{"compound": "MgPdCuO4", "space_group": "Imma", "system": "zinc incorporated on the copper sublattice (ZnCu), on 1 of 4 sublattice sites", "method": "PET-OMat-S (machine-learned potential)", "substitutional energy [eV]": -1.7}
{"compound": "Sc2Pd8Te", "space_group": "P4/mmm", "system": "Y substituting for Sc, 1 in 6", "method": "hybrid DFT (HSE06)", "substitutional energy [eV]": 0.0}
{"compound": "NbVC", "space_group": "P3m1", "system": "phosphorus incorporated on the carbon sublattice (P_{C}) (next to 6 V), on 1 of 12 sublattice sites", "method": "hybrid DFT (HSE06)", "substitutional energy [eV]": 0.8}
{"compound": "Ca3Al2P4", "space_group": "C2/c", "system": "selenium incorporated on the phosphorus sublattice (SeP) (6-fold site), on 1 of 16 sublattice sites", "method": "MACE-MPA-0 (machine-learned potential)", "substitutional energy [eV]": -0.8}
{"compound": "Ni2AuIn", "space_group": "P4/mmm", "system": "Ag substituting for Au, 1 in 8", "method": "r2SCAN+rVV10", "substitutional energy [eV]": 0.5}
{"compound": "L12 Ni3Sn", "system": "yttrium incorporated on the tin sublattice (YSn), on 1 of 8 sublattice sites", "method": "DFT (r2SCAN)", "substitutional energy [eV]": 0.1}
{"compound": "LaAuCu4", "space_group": "F-43m", "system": "cadmium incorporated on the gold sublattice (CdAu), on 1 of 4 sublattice sites", "method": "hybrid DFT (HSE06)", "substitutional energy [eV]": 0.4}
{"compound": "hexagonal close-packed Ru", "system": "substitutional gold (AuRu), on 1 of 36 sublattice sites", "method": "DFT-PBEsol", "substitutional energy [eV]": 1.1}
{"compound": "Au5CuBi", "space_group": "P4/mmm", "system": "Ag substituting for Bi, 1 in 4", "method": "DFT (r2SCAN)", "remark": "doubtful", "substitutional energy [eV]": 0.0}
{"compound": "BaCa2MgSi2O8", "space_group": "P-3", "system": "Na substituting for Ca, 1 in 6", "method": "SOGGA", "substitutional energy [eV]": 4.8}
{"compound": "In4GaAlAs6", "space_group": "C222", "system": "tin incorporated on the indium sublattice (SnIn) (site 1 of 2), on 1 of 8 sublattice sites", "method": "DFT (r2SCAN)", "remark": "doubtful", "substitutional energy [eV]": 1.2}
{"compound": "Ti2AgAl3", "space_group": "R-3m", "system": "Si substituting for Al, 1 in 12", "method": "DFT-PBEsol", "substitutional energy [eV]": -0.2}
{"compound": "Pb6Sn2Se7Te", "space_group": "Pm", "system": "Sb substituting for Se (site 4 of 7), 1 in 14", "method": "PET-OMat-S (machine-learned potential)", "substitutional energy [eV]": 1.5}
{"compound": "Sr3BSbO3", "space_group": "P6_3/mmc", "system": "tin incorporated on the antimony sublattice (SnSb), on 1 of 6 sublattice sites", "method": "WC", "remark": "doubtful: it includes the strain energy of another functional's geometry", "substitutional energy [eV]": 2.1}
{"compound": "Mg2Si", "space_group": "Pnma", "system": "Ba substituting for Mg (12-fold site), 1 in 16", "method": "optB86b-vdW", "remark": "doubtful: it includes the strain energy of another functional's geometry", "substitutional energy [eV]": 0.7}
{"compound": "rock-salt SnSe", "space_group": "Fm-3m", "system": "lead incorporated on the tin sublattice (PbSn), on 1 of 16 sublattice sites", "method": "DFT-PBEsol", "substitutional energy [eV]": -0.1}
{"compound": "CaFePN", "space_group": "P4/nmm", "system": "zirconium incorporated on the calcium sublattice (ZrCa), on 1 of 8 sublattice sites", "method": "optB88-vdW", "remark": "doubtful: it includes the strain energy of another functional's geometry", "substitutional energy [eV]": 0.3}
{"compound": "ordered Mg2PdGa0.5Al0.5", "space_group": "P-6m2", "system": "platinum incorporated on the palladium sublattice (PtPd) (next to 3 Al and 8 Mg), on 1 of 8 sublattice sites", "method": "vdW-DF3-opt2", "remark": "doubtful: it includes the strain energy of another functional's geometry", "substitutional energy [eV]": -0.8}
{"compound": "La3ZnO6", "space_group": "Cmc2_1", "system": "gallium incorporated on the zinc sublattice (GaZn), on 1 of 4 sublattice sites", "method": "DFT (r2SCAN)", "substitutional energy [eV]": -3.3}
{"compound": "Ti3VO8", "space_group": "P2/m", "system": "chlorine incorporated on the oxygen sublattice (Cl_{O}) (site 4 of 4), on 1 of 32 sublattice sites", "method": "DFT-PBEsol", "substitutional energy [eV]": 2.6}
{"compound": "TiSiC2", "space_group": "R3m", "system": "hafnium incorporated on the titanium sublattice (HfTi) (site 2 of 2), on 1 of 8 sublattice sites", "method": "revTPSS", "remark": "doubtful: it includes the strain energy of another functional's geometry", "substitutional energy [eV]": 0.0}
{"compound": "Ba2ZrSnO6", "space_group": "Fm-3m", "system": "lead incorporated on the tin sublattice (PbSn), on 1 of 4 sublattice sites", "method": "DFT (r2SCAN)", "substitutional energy [eV]": 3.0}
{"compound": "In2Ga4As5Sb", "space_group": "Pm", "system": "iron incorporated on the gallium sublattice (FeGa) (site 1 of 4), on 1 of 8 sublattice sites", "method": "r2SCAN+rVV10", "remark": "doubtful: it includes the strain energy of another functional's geometry", "substitutional energy [eV]": 1.5}
{"compound": "ScGe2", "space_group": "Cmcm", "system": "aluminum incorporated on the germanium sublattice (AlGe) (next to 2 Ge and 6 Sc), on 1 of 36 sublattice sites", "method": "hybrid DFT (HSE06)", "substitutional energy [eV]": 0.5}